SiO$_2$(101) (α-cristobalite, 4.9 single silanols/nm²), band of the skeletal bend at CH bonded to two C and Ir (mixed with the antisymmetric Ir-C stretch of CH bonded to two C and Ir; skeletal bend at Ir bonded to four C and O; the 4th highest in wavenumber of 4 such; one mode per cell) at the reacting site after the step O-H* + Ir(MeCp)(chd) → O-Ir(chd)* + MeCpH (chd = 1,3-cyclohexadiene), 1.6 nm² cell by rev-vdW-DF2 (remark: not checked against measurements; the product may have lower forms) → I$_{IR}$ per cell (E ⊥ surface) 1.8 km/mol